DFT results

| formula | symmetry | case | method | result |
|---|---|---|---|---|
| Ba2Ag4GaSn3 | P-4m2 | 119Sn Mössbauer spectrum | r2SCAN | mean IS (vs. CaSnO3 or SnO2) 2.04 mm/s |
| La2YSbO7 | Imma | - | r2SCAN | second-order elastic constant C44 99.8 GPa; second-order elastic constant C55 77.1 GPa; second-order elastic constant C66 77.8 GPa |
| Ca3Pd8Ag | R3m | - | r2SCAN | cell volume per atom 18.2 Å3/atom |
| La2AuAs | Cmcm | - | r2SCAN+rVV10 | Im ε_inter at ħω = 0.5 eV 41; Im ε_inter at ħω = 0.75 eV 26; Im ε_inter at ħω = 1 eV 15; Im ε_inter at ħω = 1.25 eV 11; Im ε_inter at ħω = 1.5 eV 10; Im ε_inter at ħω = 2 eV 7.2 |
| Ra2MgCl6 | P2_1/c | - | r2SCAN+rVV10 | theoretical min. direct gap (incl. SOC) 5.65 eV |
| Hf2Mn7 | C2/m | - | r2SCAN | average Bader volume per Hf atom 15.3 Å³; average Bader volume per Mn atom 15.0 Å³ |
| Ag4Zn8Al | Pmm2 | - | r2SCAN | worst-axis resistivity scaling figure of merit ρ0 × λ 18.3 ×10⁻¹⁶ Ω m² |
| Cu3Sn | R-3m | - | r2SCAN | average Cu Bader charge -0.11 e; average Sn Bader charge 0.34 e |